Compound  Case  Method  Remark  Result
Ga(010) on LaPO4(001) (monazite structure)  -  r2SCAN+rVV10  this method failed a lab check: a work of adhesion's change between two substrates  ideal work of separation 0.63 J m-2; work of adhesion (capped at twice the metal surface energy) 0.63 J m-2; wetting angle θ 122 °
a-Al2O3 covered by crystalline MoSc  -  r2SCAN with HSE06 band edges  a learned potential made the glass; doubtful  p-type Schottky barrier 4.989 eV
Fm-3m NiSi2(111) on P6/mmm BaAg5(0001)  -  r2SCAN+rVV10  -  ideal work of separation 1.96 J m-2; shortest interfacial contact distance 2.50 Å; contact potential difference V_CPD 0.52 eV
MgF2(101) [P4_2/mnm] on top of MoSe2(0001) [P6_3/mmc]  -  r2SCAN+rVV10 with HSE06 band edges  -  band offset VBM(film) − VBM(substrate) -5.22 eV; band offset CBM(film) − CBM(substrate) 3.01 eV
CdS0.75Se0.25/MgSe0.875Te0.125 on InP(001)  -  HSE06 + SOC  -  band offset CBM(second layer) − CBM(first layer) 1.242 eV; band offset VBM(first layer) − VBM(second layer) -0.050 eV; calculated band gap Eg of the first layer 1.848 eV; calculated band gap Eg of the second layer 3.040 eV
CuAl(001) [C2/m] on InSe(0001) [R3m]  -  r2SCAN+rVV10 with HSE06 band edges  this method failed a lab check: a barrier's change between two metals on one substrate  n-type Schottky barrier -0.19 eV; p-type Schottky barrier 1.31 eV
ScNi2Ga contact on Ge(111)  -  DFT-r2SCAN  -  interfacial energy per unit area (γ_int) -0.77 J m-2
R-3m Pt3Te4(0001) on R-3m PtCoO2(01-12)  -  r2SCAN+rVV10  -  ideal work of separation 0.93 J m-2; shortest interfacial contact distance 2.56 Å; contact potential difference V_CPD -0.31 eV
CdPSe3/MoSi2N4 bilayer  -  r2SCAN+rVV10  -  Eb 15.72 meV/Å²; interfacial distance 3.397 Å; interface dipole 0.094 eV
bilayer HfNBr (group 59)  -  r2SCAN+rVV10  -  W_sep 0.228 J m-2; shear stiffness Ks 16.3 GPa/nm; van der Waals gap (nucleus to nucleus) 2.786 Å
BiScO3/AgTaO3 heterostructure, coherently strained to (001)-oriented BiScO3  -  a dielectric-dependent hybrid + SOC  -  band offset VBM(first layer) − VBM(second layer) 0.005 eV; calculated band gap Eg of the first layer 3.488 eV; calculated band gap Eg of the second layer 3.183 eV
Zr2Si contact on Si(110), with segregated Mo  -  DFT-r2SCAN  -  interfacial energy per unit area (γ_int) 0.63 J m-2
zircon-type YVO4(110)/Cr(110) interface  -  r2SCAN+rVV10  -  film–substrate separation 1.36 Å
β-Ga1.75In0.25O3/β-AlGa0.5In0.5O3 heterostructure, coherently strained to (−201)-oriented β-Ga2O3  -  a dielectric-dependent hybrid + SOC  this method failed a lab check: barrier for holes  band offset VBM(first layer) − VBM(second layer) -0.072 eV
Ga0.0625Al0.9375Sb/InAs heterostructure, coherently strained to (001)-oriented Ga0.0625Al0.9375Sb  -  HSE06 + SOC  -  band offset CBM(second layer) − CBM(first layer) -1.457 eV; band offset VBM(first layer) − VBM(second layer) 0.136 eV; calculated band gap Eg of the first layer 1.503 eV; calculated band gap Eg of the second layer 0.182 eV
GaS monolayer/WSi2(110)  -  r2SCAN+rVV10  -  energy per unit area to separate the interface into unrelaxed slabs 0.617 J m-2; vertical separation dz at the interface 2.819 Å; contact work function 4.341 eV; vacuum level (VL) shift due to the added sheet -0.166 eV
HfN contact on GaAs(001)  -  DFT-r2SCAN  -  interfacial energy per unit area (γ_int) 0.98 J m-2
R-3c Ga2O3(10-11) on P42/mnm SnO2(100)  -  r2SCAN+rVV10  -  ideal work of separation 1.39 J m-2; shortest interfacial contact distance 1.92 Å; interface dipole 0.46 eV
In in place of Ge or Si at the interface of PtSi(110) on Si0.5Ge0.5(111)  1.25×10¹⁴ per cm²  DFT-r2SCAN  the Fermi level reaches a band edge; an idealized interface; this method failed its lab check  n-SBH shift relative to the undoped interface 0.00 eV
BaZrO3/BaTi0.5Hf0.5O3 heterostructure, coherently strained to (001)-oriented BaZrO3  -  a dielectric-dependent hybrid + SOC  -  band offset VBM(first layer) − VBM(second layer) -0.364 eV; calculated band gap Eg of the first layer 5.163 eV; calculated band gap Eg of the second layer 3.993 eV
Nb4AlC3(0001) [P6_3/mmc]/RbDyO2(0001) [R-3m]  -  r2SCAN+rVV10  this method failed a lab check: work of separation  ideal work of separation 0.42 J m-2
a-SiO1.22N0.52 gate dielectric on InGaAs2  -  DFT-r2SCAN  a learned potential made the glass; this method failed its lab check  insulator density 2.412 g/cc; electronic contribution to the insulator's dielectric constant 2.592
a-Si0.6Sc0.4O1.8 gate dielectric on GaN  -  r2SCAN with hybrid band edges  a learned potential made the glass; this method failed a lab check: barrier for electrons  band offset CBM(insulator) − CBM(semiconductor) 3.223 eV
a-ZrO2 covered by Ti3Tc  -  DFT-r2SCAN  a learned potential made the glass; this method failed a lab check: effective work function on HfO₂  WF_eff 3.834 eV